First-principles data

Crystal	Space group	Method	Result
GdI₄	C2/m, No. 12	r²SCAN+rVV10	Bader partial charge averaged over Gd sites 1.87 e; Bader partial charge averaged over I sites -0.47 e
HgTb	Pm3̄m, No. 221	DFT-r2SCAN	Tb 5d orbital occupancy per atom 2.4; barycentre of the filled part of the Tb 5d band referenced to the Fermi energy -2.14 eV; Hg 5d orbital occupancy per atom 9.8; barycentre of the filled part of the Hg 5d band referenced to the Fermi energy -7.80 eV
CoNdSi	P4/nmm, No. 129	DFT-r2SCAN	imaginary part of the dielectric constant due to interband transitions at 0.5 eV 28; imaginary part of the dielectric constant due to interband transitions at 0.75 eV 35; imaginary part of the dielectric constant due to interband transitions at 1 eV 31; imaginary part of the dielectric constant due to interband transitions at 1.25 eV 27; imaginary part of the dielectric constant due to interband transitions at 1.5 eV 19; imaginary part of the dielectric constant due to interband transitions at 2 eV 16
Ga₆Mn₆Hf	Imm2, No. 44	DFT-r2SCAN	modulus of rigidity 68.9 GPa; E-modulus 166 GPa; Poisson ratio 0.20; D_calc 7.90 g cm⁻³; bulk modulus −V(∂P/∂V) 91.8 GPa; universal anisotropy 0.14